Computed values

* RbK2Mg3H9 (space group R-3m): HSE calculated least direct gap 4.50 eV, calculated band gap with spin-orbit coupling 3.88 eV
* BiO6Rb3Sb2 (space group P-3m1, No. 164): HSE calculated least direct gap 2.43 eV, calculated band gap with spin-orbit coupling 1.77 eV, calculated least direct gap with spin-orbit coupling 1.77 eV
* sodium lanthanum thulium telluride Na3La2TmTe6 (space group C2/m, No. 12): HSE (remark: 4f levels left out) calculated least direct gap 2.40 eV, calculated band gap with spin-orbit coupling 1.76 eV, calculated least direct gap with spin-orbit coupling 2.30 eV
* BO4Sb (space group I41/amd, No. 141): r²SCAN calculated least direct gap 2.43 eV, calculated band gap with spin-orbit coupling 2.41 eV
* γ-Ba4O9Ta2 (space group P63/m, No. 176): HSE calculated least direct gap 5.62 eV, calculated band gap with spin-orbit coupling 5.58 eV, calculated least direct gap with spin-orbit coupling 5.61 eV
* lithium tin ruthenium oxide Li4SnRuO6 (space group C2, No. 5): HSE calculated least direct gap 2.07 eV
* indium selenide InSe (space group C2/m, No. 12): HSE calculated least direct gap 1.94 eV, calculated band gap with spin-orbit coupling 1.87 eV; vs measured: InSe (layered): smallest direct gap = 1.42 eV (optical); InSe (phase not stated): band gap = 1.2 eV (direct, bulk)
* zirconium selenide ZrSe3 (space group P21/m, No. 11): HSE calculated least direct gap 1.38 eV, calculated band gap with spin-orbit coupling 0.98 eV; vs measured: optical gap = 1.25 eV (ZrSe3 type)
* ThV4O12 (space group I41/acd): HSE calculated least direct gap 4.25 eV, calculated band gap with spin-orbit coupling 4.25 eV, calculated least direct gap with spin-orbit coupling 4.26 eV
* HOTl (space group P21, No. 4): HSE calculated least direct gap 3.00 eV, calculated band gap with spin-orbit coupling 1.63 eV, calculated least direct gap with spin-orbit coupling 2.71 eV
* cesium beryllium oxide Cs2BeO2 (space group P21/c, No. 14): HSE calculated least direct gap 4.18 eV, calculated band gap with spin-orbit coupling 4.12 eV
* GeO8SrV2 (space group C2/c, No. 15): HSE calculated least direct gap 4.96 eV, calculated band gap with spin-orbit coupling 4.73 eV